Al2AuZr2 (C2/m) was studied in r²SCAN+D3(BJ)-ATM, where its density of states within about 0.4 eV of the Fermi energy equals 0.560 states/eV per atom. Within r2SCAN, Ru4NbTi3 (P4/mmm) is found to have a density of states within about 0.4 eV of the Fermi energy of 0.540 states/eV per atom. Within PBEsol, W6V2CN7 (P3m1) is found to have a density of states within about 0.4 eV of the Fermi energy of 0.431 states/eV per atom. Al5Ni4Co3Ti2 (P4mm) was studied in r²SCAN+SOC, where its density of states within about 0.4 eV of the Fermi energy equals 0.648 states/eV per atom. Within TPSS, Pd substituting for Mn in MnAl6 (Cmcm) (1 in 6) is found to have a density of states within about 0.4 eV of the Fermi energy of 0.315 states/eV per atom. Within optB88-vdW, a neutral Ag-site vacancy in BiAg4Sb (F-43m) (24-atom simulation cell) is found to have a density of states within about 0.4 eV of the Fermi energy of 0.405 states/eV per atom. Within optPBE-vdW, FeZr10Sb5 (C2) is found to have a density of states within about 0.4 eV of the Fermi energy of 0.860 states/eV per atom, a spin polarisation in the vicinity of the Fermi level of 0.76 % and a highest spin magnetic moment among all atomic sites of 1.497 Bohr magnetons. Within MS-PBEl, Au3Y2Ca (P4/mmm) is found to have a density of states within about 0.4 eV of the Fermi energy of 0.559 states/eV per atom. IrRuY4 (C2/c) was studied in MS0, where its density of states within about 0.4 eV of the Fermi energy equals 0.778 states/eV per atom. ZnAu3Y4 (Pmm2) was studied in SOGGA, where its density of states within about 0.4 eV of the Fermi energy equals 0.864 states/eV per atom. Within PBEsol, PdPtGe (P4/nmm) is found to have a density of states within about 0.4 eV of the Fermi energy of 0.183 states/eV per atom, a Hill shear modulus of 31.04 GPa, an aggregate Young's modulus Y (VRH) of 88.21 GPa, a c11 of 232.6 GPa, a c12 of 166.3 GPa and a c13 of 138.4 GPa. Within OFR2, a neutral O interstitial in SnGaNi (F-43m) (24-atom simulation cell) is found to have a density of states within about 0.4 eV of the Fermi energy of 0.417 states/eV per atom. A neutral Ba-site vacancy in NiNbBaAs2 (I-4m2) (25-atom simulation cell) was studied in r²SCAN+rVV10, where its density of states within about 0.4 eV of the Fermi energy equals 0.552 states/eV per atom. ScIn2S4 (C2/m) was studied in rev-vdW-DF2, where its density of states within about 0.4 eV of the Fermi energy equals 0.487 states/eV per atom. Within PBEsol, a neutral Ge-site vacancy (site 2 of 3) in AuPt3Ca2Ge4 (P-4m2) (30-atom simulation cell) is found to have a density of states within about 0.4 eV of the Fermi energy of 0.438 states/eV per atom. Sb on the Nb site in 1T-NbS2 (P-3m1) (1/9 substitution) was studied in HSE06+D3(BJ), where its density of states within about 0.4 eV of the Fermi energy equals 0.308 states/eV per atom. Within r²SCAN+D3(BJ)+SOC, a neutral Zn-on-Ti antisite in HfTiZnGa (I-4m2) (32-atom cell) is found to have a density of states within about 0.4 eV of the Fermi energy of 0.643 states/eV per atom. Within vdW-DF, Sn3YLa4 (I4/mcm) is found to have a density of states within about 0.4 eV of the Fermi energy of 1.118 states/eV per atom. Sn on the As site (5-fold site) in PdIrLaAs2 (P4/nmm) (1/16 substitution) was studied in HSE06 (remark: doubtful: the differences between the cells may be largely numerical noise or rounding), where its density of states within about 0.4 eV of the Fermi energy equals 0.336 states/eV per atom. Within WC, Br on the S site (6-fold site) in Nb3S4 (P6_3/m) (4.17% Br substitution) is found to have a density of states within about 0.4 eV of the Fermi energy of 0.444 states/eV per atom. Within HSE06, CoFe4Ge2 (R-3m) is found to have a density of states within about 0.4 eV of the Fermi energy of 0.278 states/eV per atom, a spin polarisation in the vicinity of the Fermi level of -30.82 % and a highest spin magnetic moment among all atomic sites of 2.995 Bohr magnetons. Sr2Pt4Zn3Ga (P-4m2) was studied in r2SCAN, where its density of states within about 0.4 eV of the Fermi energy equals 0.321 states/eV per atom. Ti2TaB6 (P-31m) was studied in PBEsol, where its density of states within about 0.4 eV of the Fermi energy equals 0.215 states/eV per atom. Within r²SCAN+SOC, a neutral Sr vacancy in SrIrIn6 (Pmma) (32-atom cell) is found to have a density of states within about 0.4 eV of the Fermi energy of 0.300 states/eV per atom.